DFT results

Formula  Space group  Functional  V/N [A^3/atom]
orthorhombic TaNbCS  Imm2  MACE-MPA-0 (machine-learned potential)  13.6
L11 NiCu  -  PBEsol  10.8